{"compound": "hexagonal Zr5Al3N", "space_group": "No. 193", "method": "DFT (LDA)", "magnetic moment per atom [μB per atom]": 0.00}